First-principles data

formula, system, functional, remark, E_rel with respect to F_ads [eV]
F at a subsurface interstitial site of Mo(111), "weakest-bound F at 5.8 atoms/nm² (3/cell), most stable subsurface site at depth ≤ 2.15 Å, others still adsorbed", rev-vdW-DF2, "this method missed its lab check on pure metals; reference state: metastable, as a structure with another adatom moved lies lower", 5.32